MS0 gives Ti<sub>3</sub>Fe<sub>2</sub>Al (P4/mmm) (remark: doubtful: it includes the strain energy of another functional's geometry) a ΔH<sub>f</sub> of -0.4 eV/atom.
r2SCAN meta-GGA gives W<sub>2</sub>FeB<sub>2</sub> (P4/mbm) (remark: doubtful: it includes the strain energy of another functional's geometry) a ΔH<sub>f</sub> of -0.4 eV/atom.